{"compound": "H4MgCdO4", "space_group": "C2/m, #12", "system": "two-dimensional structure, 1 layer", "method": "PBEsol+D3(BJ)", "effective mass of electrons [m_0]": 0.46}
{"compound": "HfZrO4", "space_group": "P-4m2, #115", "system": "neutral Hf_{i} center, 24-atom cell, from the pure elements", "method": "PET-OMat-S (machine-learned potential)", "defect formation energy [eV]": 3.7}
{"compound": "Fe3Co2Ni", "space_group": "P-3m1", "method": "MEAM (force field)", "bulk modulus B0 [GPa]": 202}
{"compound": "BiSb3Se3Te3", "space_group": "Cm, #8", "system": "neutral Sb_{Se} center (next to 3 Sb), 30-atom cell, from the pure elements", "method": "PET-OMat-S+D3(BJ) (machine-learned potential)", "defect formation energy [eV]": 0.7}